DFT results

r2SCAN gives SrCaGe (Pnma) a crystal density of 3.63 g cm⁻³, an energy relative to competing phases of -32 meV atom⁻¹ and an E_coh of 3.31 eV atom⁻¹.
r2SCAN+U gives PbNi6Mn2Te3O18 (P63/m, #176) a crystal density of 6.72 g cm⁻³ and an energy relative to competing phases of -15 meV atom⁻¹.
r2SCAN predicts that Ca7AlMo8O32 (P1) has a crystal density of 4.32 g cm⁻³, an energy relative to competing phases of 63 meV atom⁻¹ and an E_coh of 5.88 eV atom⁻¹.
r2SCAN+rVV10 predicts that Ge2As2Se5 (P-3m1, #164) has a crystal density of 5.65 g cm⁻³, an energy relative to competing phases of 98 meV atom⁻¹ and an E_coh of 3.21 eV atom⁻¹.
r2SCAN gives Mg3Au2In (Pmc21, #26) a crystal density of 8.22 g cm⁻³, an energy relative to competing phases of 32 meV atom⁻¹, an E_coh of 2.85 eV atom⁻¹ and a DOS at the Fermi level of 0.27 per eV per atom.
r2SCAN+rVV10 predicts that KHg(NO3)Br2 (P63/mmc) has a crystal density of 4.20 g cm⁻³ and an E_coh of 3.09 eV atom⁻¹.
r2SCAN predicts that Li2CdO2 (P-3m1, #164) has a crystal density of 5.21 g cm⁻³ and an E_coh of 3.67 eV atom⁻¹.
r2SCAN+U gives Cu2FeO4 (Imma, #74) a crystal density of 5.72 g cm⁻³ and an energy relative to competing phases of 110 meV atom⁻¹.
r2SCAN gives TaSb3O7 (C2221, #20) a crystal density of 6.70 g cm⁻³, an energy relative to competing phases of 156 meV atom⁻¹ and an E_coh of 5.03 eV atom⁻¹.
r2SCAN gives CeTh2O6 (Immm, #71) a crystal density of 9.07 g cm⁻³, an energy relative to competing phases of 7 meV atom⁻¹ and an E_coh of 7.68 eV atom⁻¹.
r2SCAN predicts that HfTiRe (P4/nmm) has a crystal density of 12.90 g cm⁻³, an energy relative to competing phases of 110 meV atom⁻¹, an E_coh of 6.46 eV atom⁻¹ and a DOS at the Fermi level of 0.55 per eV per atom.
r2SCAN predicts that Sr3CrN4 (Pbca, #61) has a crystal density of 4.51 g cm⁻³, an energy relative to competing phases of -39 meV atom⁻¹ and an E_coh of 4.59 eV atom⁻¹.
r2SCAN predicts that CsCu3S2 (P-3m1, #164) has a crystal density of 3.93 g cm⁻³, an energy relative to competing phases of -36 meV atom⁻¹ and an E_coh of 3.66 eV atom⁻¹.
r2SCAN gives WRu3Si2 (P4/mmm, #123) a crystal density of 11.50 g cm⁻³, an energy relative to competing phases of -5 meV atom⁻¹, an E_coh of 6.50 eV atom⁻¹ and a DOS at the Fermi level of 0.35 per eV per atom.
r2SCAN+rVV10 predicts that Ag2CdGeTe3Se (Cm, #8) has a crystal density of 5.94 g cm⁻³, an energy relative to competing phases of 26 meV atom⁻¹ and an E_coh of 2.93 eV atom⁻¹.
r2SCAN+rVV10 gives Sc6WO12 (R-3, #148) a crystal density of 5.02 g cm⁻³, an energy relative to competing phases of -15 meV atom⁻¹ and an E_coh of 7.19 eV atom⁻¹.
r2SCAN+rVV10 gives La2CuTe4 (P21, #4) a crystal density of 6.68 g cm⁻³, an energy relative to competing phases of 38 meV atom⁻¹, an E_coh of 4.57 eV atom⁻¹ and a DOS at the Fermi level of 0.07 per eV per atom. As measured, Cu0.5LaTe2 (alloy, orthorhombic, Pbcm) has a density of 6.84 g/cm³ (X-ray density).
r2SCAN predicts that In3Ga5O12 (Cm) has a crystal density of 6.19 g cm⁻³, an energy relative to competing phases of 17 meV atom⁻¹ and an E_coh of 4.76 eV atom⁻¹.
r2SCAN+rVV10 predicts that Y2Sc2Ga2O (I4/mmm, #139) has a crystal density of 5.00 g cm⁻³, an energy relative to competing phases of -66 meV atom⁻¹, an E_coh of 5.20 eV atom⁻¹ and a DOS at the Fermi level of 0.22 per eV per atom.
r2SCAN+rVV10 predicts that CdBeSe2 (P-4m2, #115) has a crystal density of 5.22 g cm⁻³, an energy relative to competing phases of 72 meV atom⁻¹ and an E_coh of 3.41 eV atom⁻¹.
r2SCAN+rVV10 predicts that La2Cu5Zn12 (R-3m, #166) has a crystal density of 7.85 g cm⁻³, an energy relative to competing phases of 20 meV atom⁻¹, an E_coh of 2.86 eV atom⁻¹ and a DOS at the Fermi level of 0.39 per eV per atom.
r2SCAN predicts that Ge64F (P-43m, #215) (nonmagnetic calculation) has a crystal density of 5.28 g cm⁻³, an E_coh of 3.86 eV atom⁻¹ and a DOS at the Fermi level of 0.077 per eV per atom.
r2SCAN gives Ba2Ti5O9 (P4/mmm) a crystal density of 5.56 g cm⁻³, an energy relative to competing phases of 41 meV atom⁻¹, an E_coh of 6.46 eV atom⁻¹ and a DOS at the Fermi level of 0.24 per eV per atom.
r2SCAN gives TiPt3Cu2 (Cmmm, #65) a crystal density of 15.06 g cm⁻³, an energy relative to competing phases of 16 meV atom⁻¹, an E_coh of 5.54 eV atom⁻¹ and a DOS at the Fermi level of 0.38 per eV per atom.